Simulation summary

Compound  Symmetry  System  Method  Remark  Result
manganese silver oxide Mn3Ag3O4  R-3m, No. 166  -  HSE06  not the ground state  DOS within ~0.2 eV of EF 0.102 states/eV per atom; spin polarisation in the vicinity of the Fermi level -99.37 %; maximum site-projected spin moment 3.973 μ_B
LaNi intermetallic  Cmcm, No. 63  -  r²SCAN  -  DOS within ~0.2 eV of EF 0.828 states/eV per atom; average vF 4.001 10⁵ m/s; Drude ħω_p (rms average over x, y and z) 4.482 eV; bulk resistivity × MFP, directional mean 12.07 10⁻¹⁶ Ω m²
TiNi intermetallic  P4/nmm, No. 129  -  AM05  -  DOS within ~0.2 eV of EF 1.218 states/eV per atom; average vF 1.960 10⁵ m/s
MgTiAuCu  F-43m  on the lattice of MgTiAuAg  GGA-PBEsol  -  DOS within ~0.2 eV of EF 0.623 states/eV per atom; average vF 3.563 10⁵ m/s; Drude ħω_p (rms average over x, y and z) 3.537 eV; bulk resistivity × MFP, directional mean 15.55 10⁻¹⁶ Ω m²
Ir3Zn intermetallic  P-6m2, No. 187  -  optB86b-vdW  -  DOS within ~0.2 eV of EF 0.943 states/eV per atom; average vF 4.052 10⁵ m/s
V2Ag3Zn intermetallic  P4/mmm, No. 123  -  r2SCAN+rVV10  not the ground state; doubtful  DOS within ~0.2 eV of EF 1.023 states/eV per atom
NbMo3 intermetallic  P4_2/mmc, No. 131  -  optB88-vdW  -  DOS within ~0.2 eV of EF 0.769 states/eV per atom
TiLi intermetallic  P4/nmm, No. 129  -  WC  doubtful  DOS within ~0.2 eV of EF 0.888 states/eV per atom; average vF 2.595 10⁵ m/s
zirconium vanadium carbide ZrV2C  Cmcm, No. 63  lattice parameters set to NbV2C values  mBEEF  -  DOS within ~0.2 eV of EF 0.728 states/eV per atom
MoO2I2  C2/c, No. 15  -  r²SCAN  -  DOS within ~0.2 eV of EF 0.143 states/eV per atom
tin molybdenum sulfide SnMoS4  Cm, No. 8  biaxially strained by +1.5% in the (100) plane  HSE06  -  DOS within ~0.2 eV of EF 0.238 states/eV per atom
Hf2WB2  P4/mbm  on the lattice of Ta2WB2  revTPSS  -  DOS within ~0.2 eV of EF 0.416 states/eV per atom